With transition-state theory on rev-vdW-DF2//r²SCAN+rVV10, we obtain for WCl5 adsorbed on a full inhibitor layer of (dimethylamino)trimethylsilane (bound by SiMe3(NMe2) + H* → SiC3H9* + C2H7N; 2.7 per nm²), less one molecule per cell, on a-Al₂O₃ (7.2 OH/nm²) (1.11 nm² cell) (remark: not checked against measurements; one patch of a glass that a learned potential made; the slab has a lower form; with estimated vibrations) an Arrhenius desorption activation energy of the intact molecule at 400 °C of 1.18 eV, a common logarithm of k_des in s⁻¹ for the molecularly adsorbed species leaving intact at 250 °C of 6.7, a common logarithm of k_des in s⁻¹ for the molecularly adsorbed species leaving intact at 400 °C of 9.2 and a common logarithm of k_des in s⁻¹ for the molecularly adsorbed species leaving intact at 550 °C of 10.8.
With HSE06 on r²SCAN geometries, we obtain for a Ga atom (bonded to 4 O; 2.94 Å from the defect) at interstitial H (charge +1; as a hydroxyl; nearest metals Ga at 2.4 Å, Zn at 2.5 Å, Ga at 2.9 Å, In at 3.0 Å and In at 3.0 Å) in amorphous In-Ga-Zn oxide (In:Ga:Zn = 1:3:2) (remark: such values missed their lab check; a learned potential made the glass) a ⁷¹Ga QCC (C_Q) of -15.8 MHz.
Calculations on the reaction AlH₂I(a) → AlHI(a) + H(a) on Al-terminated γ-TiAl(110) with RPBE//rev-vdW-DF2 (remark: this method puts whole depositions too far uphill; a bond is so stretched that an adsorbate may be little more than its pieces) yield a reaction energy E_rxn, non-interacting separate adsorbates of -0.30 eV.
With B2GP-PLYP-D3(BJ)//ωB97X-D3(BJ), we obtain for the gas-phase dissociative electron attachment e⁻ + ZnMe(SMe) → ZnMe⁻ + SMe (remark: not checked against measurements) an Eth (thermochemical, 0 K) of 2.58 eV.
Calculations on a C atom (bonded to 2 H, C and I) of intact adsorbed EtI on hydroxylated monoclinic HfO₂ (1̄11) facet with 2.3 terminal OH and 2.3 μ-OH groups per nm² (coverage 0.76 per nm²) with r²SCAN on r²SCAN+rVV10 geometries yield a Q_Bader of C (ground state) of -0.14 e, a net Bader charge of the core-ionized carbon atom, core-hole charge included of -1.09 e and an adsorbate Bader electron gain in the core-hole state (overstates charge transfer) of 0.16.
With r²SCAN+rVV10, we obtain for the reaction MoF6 → MoF5* + F* at a full inhibitor layer of acetic acid (bound by AcOH + NH2* → C2H3O2* + NH3; 4.3 per nm²) on amorphous Si₃N₄ with surface densities of 4.3 NH₂ and 4.3 NH per nm² (1.16 nm² cell) (remark: not checked against measurements; from a constrained structure, not a true saddle; its edge-sharing tetrahedra may be unusually reactive; one patch of a glass that a learned potential made; the slab has a lower form) an apparent barrier (transition state vs. separated reactants) of -0.28 eV, an ETS − EIS, with the adsorbed state as initial state (IS) of 0.31 eV and an ETS(inhibited) − ETS(uninhibited), each at its best site of 0.36 eV.
With PBEsol ΔSCF on r²SCAN+rVV10 geometries, we obtain for a Ta atom (in C10H31N5Ta; bonded to 5 N, and to O of the surface) of reacted Ta(NMe2)5 (turned into C10H31N5Ta (with H from the slab, on O)) on a-SiO₂ (4.1 OH/nm²) (coverage 0.69 per nm²) (remark: not checked against measurements; one small patch, and a learned potential made the glass; the surface is metastable, as it has a lower form; other products may be lower; less sure for a transition metal in a compound) a core-level Ta 4f7/2 binding-energy shift (relative to Ta bonded to 5 N in gaseous Ta(NMe2)5) of 0.52 eV.
With rev-vdW-DF2 on r²SCAN+rVV10 geometries, we obtain for the reaction Si-O + HF → Si-F + H-O of one molecule with one Si-O bond in Si₃₀C₁₀O₅₅H₃₀ supercell representing OSG (SiCOH) with 1 terminal methyl per 3 Si (at one 1.62 Å bond picked as typical, with the attacked Si bonded to 4 O, and the leaving O to 2 Si at an angle of 132° to the bond) (remark: barely checked against measurements; the glass is a bond-switching model; probably about 0.2 eV too low, to judge by coupled cluster on molecules; the highest of 2 saddles) a TS energy (relative to the isolated molecule and bare glass) of 1.03 eV and a barrier to reaction from the molecule's energetically most favourable state beside the bond of 1.44 eV.
With B2GP-PLYP-D3(BJ)//ωB97X-D3(BJ), we obtain for gaseous WHF2 (name: difluorohydridotungsten) (remark: a ground state's spin is unsure) a relative electronic energy of the doublet state (quartet = 0) of 0.14 eV.
Calculations on O migration by the interstitial mechanism in TiAl3 [I4/mmm] (in the fastest direction, nearly isotropic, under 1 bar each of H2O and H2, as if the solution stayed dilute and no compound formed) with RPBE + harmonic transition-state theory on rescaled r²SCAN geometries and vibrations (remark: not checked against measurements) yield a log₁₀[Φ/(atoms m⁻¹ s⁻¹)] at 100 °C of 10.6, a log₁₀[Φ/(atoms m⁻¹ s⁻¹)] at 400 °C of 15.0 and a log₁₀[Φ/(atoms m⁻¹ s⁻¹)] at 800 °C of 17.3.
With r²SCAN, we obtain for an In atom (with a share of the trapped electrons; neighbours O at 2.04, 2.08, 2.20 and 2.22 Å; nearest metal Zn at 2.64 Å; 2.11 Å from the defect) at an O vacancy (charge 0; the missing O was bonded to 3 In and 1 Zn; nearest metals Zn at 1.7 Å, In at 2.1 Å, In at 2.1 Å, In at 2.6 Å and In at 3.5 Å) in amorphous mixed oxide of indium, gallium and zinc in the atomic proportions 2:1:1 (remark: a learned potential made the glass) a defect-induced increase in the s-electron population of the atom's sphere of 0.06.
With r²SCAN+rVV10, we obtain for the reaction MoCl5 → MoCl4* + Cl* at a full inhibitor layer of diethyl sulfide (bound by Et2S → C2H5S* + C2H5*; 2.6 per nm²), less one molecule per cell, on clean Mo(110) (1.54 nm² cell) (remark: not checked against measurements; the inhibitors move aside, over an unknown barrier; the reference layer relaxed to a lower form) an adsorbed-product state energy with respect to the isolated reactants of -6.64 eV.
Calculations on C₂H₂ on the (111) surface of nickel with rev-vdW-DF2 (remark: this method missed its lab check on binding energies) yield a ΔG_ads (harmonic approximation, 200 °C, 10 Pa) of -1.60 eV, a ΔG_ads (harmonic approximation, 300 °C, 10 Pa) of -1.34 eV and a ΔG_ads (harmonic approximation, 400 °C, 10 Pa) of -1.09 eV.
Calculations on gaseous CuCl(NH2) (name: amidochlorocopper) with ωB97M-V//ωB97X-D3(BJ) yield an energy change on structural relaxation of the anion after vertical electron attachment of -0.10 eV.
With HSE06 on r²SCAN geometries, we obtain for an O atom (bonded to 4 In at 2.08 to 2.26 Å) in amorphous In₂O₃ (defect-free, quenched sample 3) (remark: such values missed their lab check; a learned potential made the glass) an electric quadrupole coupling constant C_Q of the O-17 nucleus of 1.76 MHz.
Calculations on an O atom (bonded to 1 In, 2 Ga and 2 Zn; 3.98 Å from the defect) at interstitial H (charge +1; as a hydroxyl; nearest metals Ga at 2.3 Å, Zn at 2.6 Å, In at 2.8 Å, In at 2.9 Å and In at 3.0 Å) in amorphous InGaZnO₄ with r²SCAN (remark: not checked against measurements; a learned potential made the glass; includes a lasting rearrangement of the glass; without the cell's charged background, about 0.2 eV higher per unit of positive charge; with the core hole its sign may differ) yield an O 1s binding energy shift in the initial-state approximation, relative to the O mean in the pristine film of -0.42 eV and an initial-state O 1s core-level binding energy shift relative to the same atom in the defect-free structure of -0.33 eV.
With transition-state theory on RPBE//r²SCAN+rVV10, we obtain for the reaction Si2H6(g) → SiH3* + SiH3* (dissociative adsorption; the two halves go to the two atoms of one dimer) at whichever two nearby dimer atoms give the lowest path (bare Si and bare Si) on clean Ge(001)-(2×1) capped with a single atomic layer of Si (2.56 nm² cell) (remark: r2SCAN+rVV10 missed its lab check on barriers; a lower path may exist) a log10 of the rate in s⁻¹ per unoccupied site for gas-phase reactant at 1 Torr crossing the barrier at 300 °C of -4.9, a log10 of the rate in s⁻¹ per unoccupied site for gas-phase reactant at 1 Torr crossing the barrier at 400 °C of -3.9 and a log10 of the rate in s⁻¹ per unoccupied site for gas-phase reactant at 1 Torr crossing the barrier at 500 °C of -3.1.
Calculations on Al₀.₇₅Sc₀.₂₅N, layered hexagonal, buckling suppressed by constraint, Y dopant on 8.33% of cation sites (clamped to the wurtzite phase's (0001) plane at 0% biaxial strain, one quasi-random Al32Sc12Y4N48 cell) with LDA (remark: not checked against measurements) yield a unit-cell edge length a of 3.266 Å and a lattice parameter c of 4.484 Å.
Calculations on CsRh₂As₂ [I4/mmm, No. 139] (r2SCAN structure) with r²SCAN + SOC yield a (ρ₀λ)_a, constant mean free path of 19.4 ×10⁻¹⁶ Ω m², a product of bulk resistivity and electron mean free path for current along c, with constant mean free path of 179 ×10⁻¹⁶ Ω m² and a resistivity-mean free path product ρλ in the constant-λ approximation (from the orientationally averaged conductivity) of 27.5 ×10⁻¹⁶ Ω m².
Calculations on t-phase ZrO₂ (space group P42/nmc) with 6.25 cation% Ti (clamped to the polar phase's (111) plane at 0% biaxial strain, in its own lowest orientation, one quasi-random Zr30Ti2O64 cell) with PBEsol (remark: not checked against measurements) yield an ε∞ (mean) of 5.62.
With B2GP-PLYP-D3(BJ)//ωB97X-D3(BJ), we obtain for MoO(OH)⁺ formation from gas-phase MoOCl(OH) (e⁻ + MoOCl(OH) → MoO(OH)⁺ + Cl + 2e⁻) (remark: not checked against measurements) an Eth (thermochemical, 0 K) of 12.21 eV.
With LAK + Boltzmann transport with a constant mean free path, we obtain for rock-salt LaSe [Fm-3m] (r2SCAN structure) (remark: not checked against measurements; without dispersion, so weakly bound layers or chains may lie too far apart) a Δρ⊥/ρ0 (orbital, averaged over three axes, Bλ = 100 T·nm) of 0.25 %, a Δρ⊥/ρ0 (orbital, averaged over three axes, Bλ = 1000 T·nm) of 5.8 %, an orbital LMR at B × MFP = 100 T nm (mean of three axes) of 0.21 % and an orbital LMR at B × MFP = 1000 T nm (mean of three axes) of 2.5 %.
With PW6B95-D3(BJ)//ωB97X-D3(BJ), we obtain for the WF₆···SiH₃ pre-reaction complex for gas-phase abstraction leading to WF₅ + SiH₃F (doublet) (remark: not checked against measurements; strong spin-orbit coupling is left out) an enthalpy change from the free reactants at 298 K of -2.6 kJ mol⁻¹.
With PBEsol ΔSCF on r²SCAN+rVV10 geometries, we obtain for a C atom (bonded to 2 H, C and S) of intact adsorbed BuSH on bare CoSi2(111), ending in a Si-Co-Si trilayer (coverage 0.91 per nm²) (remark: its lab check passed, but had no case like this) a C 1s binding energy (referenced to the Fermi level, calibrated to one measured line) of 284.77 eV.
With HISS, we obtain for silicon-site copper in 4H-SiC (on the hexagonal site of Si, net spin 3 μB at charge 0 and 2 μB at charge -1) (remark: such values missed their lab check) a FWHM at 0 K of the luminescence from electron capture by a centre of charge 0 of 0.35 eV and a photoluminescence linewidth at 0 K for recombination of a valence-band hole with the defect in charge state -1 of 0.34 eV.
With PBEsol on HSE06 geometries, we obtain for Cu on Ti's site in anatase TiO2 [I41/amd] (charge -2, spin 1/2, about C2v symmetry, nucleus: Ti with 6 O at 1.85 to 2.01 Å, 3.72 Å from the atom with the most spin, mean of 2 alike) (remark: not checked against measurements) a ⁴⁷Ti QCC of -15.3 MHz.
Calculations on the gas-phase reaction GaMe2Cl + H2O → GaMeCl(OH) + CH4 with ωB97M(2)//PBE0-D3(BJ) (remark: not checked against measurements; the barrier from the reactants' complex may be much higher) yield a ΔH^‡ at 298 K for one step, referenced to isolated reactants of 61.5 kJ mol⁻¹.
With B3LYP-D4/C-PCM, we obtain for the H₃PO₄-promoted aqueous hydrolysis of the B–O bond in the borosilicate glass model cluster B(OH)F–OSi(OH)₃ (3 further explicit waters, etchant at 1 mol/L, associative path) (remark: this method missed its lab check) a ΔG at 25 °C from the lower to the upper of the two points defining the ωB97M-V barrier of 56.0 kJ mol⁻¹.
With B2GP-PLYP-D3(BJ)//ωB97X-D3(BJ), we obtain for the gas-phase dissociative electron attachment e⁻ + HfEt(NMe2) → Hf(NMe2) + C2H5⁻ (remark: not checked against measurements; the spin-orbit correction may lower a closed shell slightly too much) an Eth (thermochemical, 0 K) of 3.15 eV.
With LDA, we obtain for perovskite-phase SrTiO₃ with 1 lanthanum and 1 lithium co-substituted for strontium in every 8 formula units (lowest arrangement found, stress-free, space group Amm2, pseudocubic axes a ≤ b ≤ c, single domain at 0 K and fixed strain) (remark: the same calculation in r2SCAN+rVV10 missed its lab check; the cell is polar, so this may be a frozen ferroelectric's response; omits the quantum motion that keeps real SrTiO3 non-polar) a smallest principal static dielectric constant εs,min of 53.7, a middle eigenvalue of ε_static of 84.3 and a max. principal static k-value of 127.
Calculations on a Ga atom (bonded to 4 O; 2.47 Å from the defect) at interstitial H (charge -1; as a hydroxyl; nearest metals Zn at 2.3 Å, Zn at 2.4 Å, Ga at 2.5 Å, Ga at 2.6 Å and In at 2.6 Å) in amorphous mixed oxide of indium, gallium and zinc in the atomic proportions 3:1:1 with r²SCAN (remark: such values missed their lab check; a learned potential made the glass; it may ionize in a larger cell; metals trap two of the electrons, and in HSE06 such forms are almost never as stable as charge +1) yield a ⁷¹Ga QCC (C_Q) of -18.7 MHz and a η (EFG) of 0.56.
With r²SCAN+rVV10, we obtain for a single F atom adsorbed on a suspended 2H-MoSe₂ monolayer (remark: not checked against measurements) a ΔHf(q = 0) vs F₂ gas of -0.72 eV.